DFT results

| compound | symmetry | system | method | VBM depth below vacuum [eV] |
|---|---|---|---|---|
| ordered Mg0.75Hg0.25Se (110) surface | P-43m | MgHgSe2-terminated, with Mg2Se2 beneath, from the bulk band edges | DFT-HSE06 | 6.77 |
| Ru3TiBa4O12 (10-11) surface | R-3m | Ti-terminated, with Ba beneath, from the bulk band edges | DFT-r2SCAN | 3.32 |
| InSr3P3 (100) surface | Pnma | P-terminated, with Sr beneath, from the bulk band edges | r²SCAN+rVV10 | 3.22 |
| K-phase YSiO2N (110) surface | C2/c | N-terminated, with Si beneath, from the bulk band edges | DFT-HSE06 | 6.65 |